Computed values

r²SCAN run on amorphous In-Ga-Zn oxide (In:Ga:Zn = 1:1:4), Zn atom (with a share of the trapped electrons; neighbours O at 2.01, 2.02 and 2.04 Å; nearest metal Zn at 2.55 Å; 1.87 Å from the defect) at an O vacancy (charge 0; the missing O was bonded to 4 Zn; nearest metals Zn at 1.7 Å, Zn at 1.9 Å, Zn at 1.9 Å, Zn at 3.0 Å and In at 3.4 Å) (remark: a learned potential made the glass) finished: change in s-orbital occupation in the atomic sphere relative to the same atom in the defect-free structure = 0.07